Computed values

When the removal of one surface atom as GaF3(g) on F-covered GaAs(110) at a coverage of 3.0 F atoms/nm², starting from the clean surface (1.35 nm² cell) is calculated with rev-vdW-DF2//r2SCAN+rVV10 (remark: not checked against measurements; a rebuilt layer, which a real surface needn't reach; an upper bound), the E_removal (easiest site found, any ligands from the surface) is 4.28 eV. We ran rev-vdW-DF2//r2SCAN+rVV10 on the removal of one surface atom as Rh(g) on bare Rh(111) following nitrogen adsorption, 4.0 × 10¹⁴ cm⁻² N added (0.75 nm² cell) (remark: not checked against measurements; an upper bound; its electronic state is in doubt; r2SCAN+rVV10's magnetism here may be an artefact) and found that its E_removal (easiest site found, any ligands from the surface) is 7.07 eV. When the removal of one surface atom as GeO(g) on initially bare Si0.5Ge0.5(100)-p(2×2) with buckled dimers after adsorption of 0.8 O per nm² (1.23 nm² cell) is calculated with rev-vdW-DF2//r2SCAN+rVV10 (remark: not checked against measurements; a rebuilt layer, which a real surface needn't reach; an upper bound; one random arrangement of the alloy), the E_removal (easiest site found, any ligands from the surface) is 4.13 eV. When the removal of one surface atom as SiO(g) on 4H-SiC(000-1), with one H on each top C atom, after adsorbing 24.4 O per nm² (0.98 nm² cell) is calculated with HSE06//r2SCAN+rVV10 (remark: not checked against measurements; a rebuilt layer, which a real surface needn't reach; an upper bound; its electronic state is in doubt; on the hexagonally stacked one of this polytype's two terraces), the E_removal (easiest site found, any ligands from the surface) is 8.89 eV. We ran HSE06//r2SCAN+rVV10 on the removal of one surface atom as SiCl4(g) on Si(111) slab with Cl surface coverage of 5.2 atoms per square nanometre, built from the bare (2×2) surface with adatoms and rest atoms (1.53 nm² cell) (remark: not checked against measurements; a rebuilt layer, which a real surface needn't reach; an upper bound) and found that its E_removal (easiest site found, any ligands from the surface) is 4.80 eV. We ran HSE06//r2SCAN+rVV10 on the removal of one surface atom as TiF4(g) on SrO-terminated (001) face of tetragonal SrTiO3, bare to begin with, after each of 9.9 O per nm² is replaced by 2 F (1.21 nm² cell) (remark: not checked against measurements; a rebuilt layer, which a real surface needn't reach; an upper bound) and found that its E_removal (easiest site found, any ligands from the surface) is 5.16 eV. When the removal of one surface atom as LaF3(g) on restructured fluorinated hexagonal La2O3(0001) bearing F, with 3.3 O per nm² each replaced by 2 F (1.20 nm² cell) is calculated with r2SCAN+rVV10 (remark: not checked against measurements; a rebuilt layer, which a real surface needn't reach; an upper bound; the slab may be too thin), the E_removal (easiest site found, any ligands from the surface) is 5.48 eV. When the removal of one surface atom as CoO(g) on CoSi2(111) with Si–Co–Si trilayer termination and 12.8 O atoms nm⁻² adsorbed on the initially clean surface (1.10 nm² cell) is calculated with rev-vdW-DF2//r2SCAN+rVV10 (remark: not checked against measurements; a rebuilt layer, which a real surface needn't reach; an upper bound), the E_removal (easiest site found, any ligands from the surface) is 9.26 eV. When the removal of one surface atom as CF2(g) on initially bare diamond(100), with symmetric dimers (2×1), after adsorbing 11.9 HF per nm² (1.01 nm² cell) is calculated with rev-vdW-DF2//r2SCAN+rVV10 (remark: not checked against measurements; an upper bound; r2SCAN+rVV10's magnetism here may be an artefact), the E_removal (easiest site found, any ligands from the surface) is 8.28 eV. When the removal of one surface atom as RuCl4(g) on bare Ru(10-10) following chlorine adsorption, 13.1 × 10¹⁴ cm⁻² Cl added (0.92 nm² cell) is calculated with RPBE//r2SCAN+rVV10 (remark: not checked against measurements; a rebuilt layer, which a real surface needn't reach; an upper bound; r2SCAN+rVV10's magnetism here may be an artefact), the E_removal (easiest site found, any ligands from the surface) is -0.55 eV. When the removal of one surface atom as NH3(g) on slab of AlN(0001) passivated with OH on ¾ of its uppermost Al atoms and H2O on the remaining ¼, at an added HF coverage of 1.0 per nm² (1.00 nm² cell) is calculated with HSE06//r2SCAN+rVV10 (remark: not checked against measurements; a rebuilt layer, which a real surface needn't reach; an upper bound; the polar slab has an unscreened field; the starting surface has a lower form), the E_removal (easiest site found, any ligands from the surface) is 0.96 eV. When the removal of one surface atom as ZrCl4(g) on (001) surface of hydroxylated monoclinic ZrO2, 7.5 bridging OH groups per nm², following adsorption of 7.5 HCl per nm² (1.07 nm² cell) is calculated with HSE06//r2SCAN+rVV10 (remark: not checked against measurements; a rebuilt layer, which a real surface needn't reach; an upper bound), the E_removal (easiest site found, any ligands from the surface) is 1.60 eV. When the removal of one surface atom as InBr(g) on Br-covered InP(110) at a coverage of 1.4 Br atoms/nm², starting from the clean surface (1.47 nm² cell) is calculated with RPBE//r2SCAN+rVV10 (remark: not checked against measurements; an upper bound), the E_removal (easiest site found, any ligands from the surface) is 1.44 eV. When the removal of one surface atom as TiF4(g) on initially bare anatase TiO2(001), after replacing 7.0 O per nm² by 2 F each (1.28 nm² cell) is calculated with rev-vdW-DF2//r2SCAN+rVV10 (remark: not checked against measurements; an upper bound; the starting surface has a lower form), the E_removal (easiest site found, any ligands from the surface) is 3.10 eV. We ran r2SCAN+rVV10 on the removal of one surface atom as MoCl5(g) on monolayer MoS2, after adsorbing 8.6 Cl per nm² (1.40 nm² cell) (remark: not checked against measurements; a rebuilt layer, which a real surface needn't reach; an upper bound; its electronic state is in doubt) and found that its E_removal (easiest site found, any ligands from the surface) is 1.14 eV. When the removal of one surface atom as GaF3(g) on GaN(0001) slab with F at three per four uppermost Ga atoms, after 3.8 N per nm² were each swapped for 3 F (1.05 nm² cell) is calculated with rev-vdW-DF2//r2SCAN+rVV10 (remark: not checked against measurements; a rebuilt layer, which a real surface needn't reach; an upper bound; the polar slab has an unscreened field), the E_removal (easiest site found, any ligands from the surface) is 2.12 eV. We ran RPBE//r2SCAN+rVV10 on the removal of one surface atom as GeO(g) on Ge(100)-(2×1), with one H on each dimer atom, after adsorbing 1.6 O per nm² (1.28 nm² cell) (remark: not checked against measurements; a rebuilt layer, which a real surface needn't reach; an upper bound) and found that its E_removal (easiest site found, any ligands from the surface) is 2.81 eV. When the removal of one surface atom as WF(g) on bare W(100) following fluorine adsorption, 10.0 × 10¹⁴ cm⁻² F added (0.80 nm² cell) is calculated with rev-vdW-DF2//r2SCAN+rVV10 (remark: not checked against measurements; an upper bound; r2SCAN+rVV10's magnetism here may be an artefact), the E_removal (easiest site found, any ligands from the surface) is 8.71 eV. When the removal of one surface atom as AlBr3(g) on α-Al2O3(1-102) following HBr adsorption on the bare surface to θ = 6.6 nm⁻² (1.22 nm² cell) is calculated with RPBE//r2SCAN+rVV10 (remark: not checked against measurements; a rebuilt layer, which a real surface needn't reach; an upper bound), the E_removal (easiest site found, any ligands from the surface) is 0.95 eV. We ran RPBE//r2SCAN+rVV10 on the removal of one surface atom as NH3(g) on β-Si3N4(10-10) surface bearing 4.5 NH2 and 4.5 NH per nm², with 1.5 HCl per nm² adsorbed (1.32 nm² cell) (remark: not checked against measurements; an upper bound) and found that its E_removal (easiest site found, any ligands from the surface) is 0.41 eV. We ran rev-vdW-DF2//r2SCAN+rVV10 on the removal of one surface atom as Co(g) on bare Co(0001) following chlorine adsorption, 6.3 × 10¹⁴ cm⁻² Cl added (0.63 nm² cell) (remark: not checked against measurements; an upper bound) and found that its E_removal (easiest site found, any ligands from the surface) is 6.18 eV. We ran rev-vdW-DF2//r2SCAN+rVV10 on the removal of one surface atom as Nb(g) on initially bare Nb(110), after adsorbing 9.8 N per nm² (0.92 nm² cell) (remark: not checked against measurements; a rebuilt layer, which a real surface needn't reach; an upper bound) and found that its E_removal (easiest site found, any ligands from the surface) is 7.87 eV. We ran RPBE//r2SCAN+rVV10 on the removal of one surface atom as IrO3(g) on bare Ir(111) following oxygen adsorption, 11.8 × 10¹⁴ cm⁻² O added (0.76 nm² cell) (remark: not checked against measurements; a rebuilt layer, which a real surface needn't reach; an upper bound) and found that its E_removal (easiest site found, any ligands from the surface) is 1.41 eV. We ran HSE06//r2SCAN+rVV10 on the removal of one surface atom as H2O(g) on MgO(111), fluorinated (13.1 μ-F per nm²), with 8.7 HF adsorbed per nm² (0.92 nm² cell) (remark: not checked against measurements; a rebuilt layer, which a real surface needn't reach; an upper bound) and found that its E_removal (easiest site found, any ligands from the surface) is 0.94 eV. We ran HSE06//r2SCAN+rVV10 on the removal of one surface atom as H2O(g) on hydroxyl-terminated bixbyite Y2O3(111) (3.1 bridging OH nm⁻²) with an additional 0.5 HCl nm⁻² adsorbed (1.94 nm² cell) (remark: not checked against measurements; an upper bound) and found that its E_removal (easiest site found, any ligands from the surface) is 1.89 eV. We ran HSE06//r2SCAN+rVV10 on the removal of one surface atom as HfF4(g) on reconstructed fluorinated monoclinic HfO2(-111) surface bearing F, after adsorption of 1.5 HF/nm² (1.31 nm² cell) (remark: not checked against measurements; a rebuilt layer, which a real surface needn't reach; an upper bound) and found that its E_removal (easiest site found, any ligands from the surface) is 2.10 eV. When the removal of one surface atom as Ta(g) on bare Ta(110) following chlorine adsorption, 6.5 × 10¹⁴ cm⁻² Cl added (0.92 nm² cell) is calculated with r2SCAN+rVV10 (remark: not checked against measurements; an upper bound), the E_removal (easiest site found, any ligands from the surface) is 9.42 eV. We ran RPBE//r2SCAN+rVV10 on the removal of one surface atom as AuF(g) on initially bare Au(100), after adsorbing 5.9 F per nm² (1.34 nm² cell) (remark: not checked against measurements; an upper bound) and found that its E_removal (easiest site found, any ligands from the surface) is 1.94 eV.